Simulation summary

thorutite (thorium titanate) / DD-r2SCANH with spin-orbit coupling / offset of the lowest direct gap above the band gap computed with DD-r²SCANH 0.24 eV
PdMnK2F6 [P21/c] / HSE06 / calculated band gap 2.73 eV
Ni2Rb2F7 [P4/mmm] / r2SCAN+U / maximum local magnetic moment 1.47 μ_B / saturation magnetic polarisation J_s 0.22 T / magnitude of the spin polarization at the Fermi level 100 % / energy of the lowest non-ferromagnetic order relative to the ferromagnetic state 16 meV per magnetic atom
RuZr4B2As [I4/mcm] / r2SCAN (remark: the magnetic order is undecided) / net magnetization 0.00 Bohr magnetons per atom
Ta2LiNSe2 [R-3m] / r2SCAN / ρ 10.10 g/cm3 / energy above the convex hull of competing phases 257 meV per atom / atomization energy per atom 5.52 eV per atom / N(E_F) 0.02 per eV per atom
Sr2Cr3As2O2 [I4/mmm] / r2SCAN / ρ 5.57 g/cm3 / atomization energy per atom 4.39 eV per atom / N(E_F) 0.37 per eV per atom
ZrICl [C2/m] / r2SCAN+rVV10 / ρ 5.20 g/cm3 / energy above the convex hull of competing phases 26 meV per atom / atomization energy per atom 4.43 eV per atom
CrSrKF6 [I-4] / r2SCAN+U (remark: the magnetic order is undecided) / net magnetization 0.33 Bohr magnetons per atom
NaSbTeSe [R3m] / HSE06+D3 / calculated band gap 1.37 eV
Ta2BSe2 [P-3m1] / r2SCAN+rVV10 / formation energy from the elements -0.91 eV per atom
Sn2PtRuTa2 [P-4m2] / r2SCAN / calculated band gap 0.65 eV
BiMn2ThN [Cmcm] / r2SCAN+rVV10 / ρ 9.19 g/cm3 / energy above the convex hull of competing phases 31 meV per atom / atomization energy per atom 4.98 eV per atom / N(E_F) 0.38 per eV per atom
PdRu5U2C2 [P4/mmm] / r2SCAN+rVV10 / calculated band gap 0.00 eV
SnMo2Ti [Ama2], no spin / r2SCAN / bulk elastic modulus 194 GPa
Nb2WC3 [P63/mcm] / r2SCAN / ρ 9.87 g/cm3 / energy above the convex hull of competing phases 383 meV per atom / atomization energy per atom 7.38 eV per atom / N(E_F) 0.54 per eV per atom
MnSnO4H [Cc] / r2SCAN+rVV10 / ρ 5.79 g/cm3 / energy above the convex hull of competing phases 43 meV per atom / atomization energy per atom 4.75 eV per atom
SrTcRhSi2 [P4/nmm] / PBEsol / formation energy from the elements -0.67 eV per atom
Sr2TiO4 [Pnma], (130) surface / r2SCAN / E_surf 0.94 J/m2
CaBeO4H4 [Cc] / r2SCAN+rVV10 / energy above the convex hull of competing phases 42 meV per atom
YLiSe2 [I41/amd] / r2SCAN+D4 / average volume per atom 23.1 A^3/atom
Ni6Y13 [Im-3] / r2SCAN / maximum local magnetic moment 0.73 μ_B / saturation magnetic polarisation J_s 0.05 T / magnitude of the spin polarization at the Fermi level 43 % / energy of the lowest non-ferromagnetic order relative to the ferromagnetic state 33 meV per magnetic atom
HgKP [P63/mmc] / r2SCAN / formation energy from the elements -0.39 eV per atom
PtK4Se5 [Pmm2], no spin / r2SCAN+rVV10 / calculated band gap 1.14 eV
Os8Ni8Ta6Si7 [Fm-3m], no spin / r2SCAN / average volume per atom 13.6 A^3/atom